Simulation summary

According to r2SCAN+rVV10, a C atom (bonded to 2 H, N and C; one of 6 alike) of intact adsorbed Ta(NtBu)(NEt2)3 on clean (110) surface of molybdenum (adsorption density 0.65 nm⁻²) has a d(C–H) of 1.09 angstrom, a d(C–N) of 1.48 angstrom, a d(C–C) of 1.52 angstrom and a vertical offset Δz from the highest non-H atom of the pre-adsorption surface of 3.0 angstrom.
According to LAK ΔSCF on r2SCAN geometries, an O atom (bonded to 1 Si at 1.60 Å and 1 Al at 1.72 Å with an angle of 123°; bonded to the added Al; 4.2 Å into the amorphous SiO2 from the electrode's outer plane) at Al on Si's site (3.0 Å into the amorphous SiO2 from the electrode's outer plane) in a stack of amorphous SiO2 between W(110) electrodes with 1.8 more O per nm² (remark: atoms' shifts narrowly missed their lab check; one small model of the interface; the stack has a lower, rebuilt form; includes a wider rearrangement of the stack) has an O 1s binding energy shift with respect to the same atom without the defect of -1.45 eV.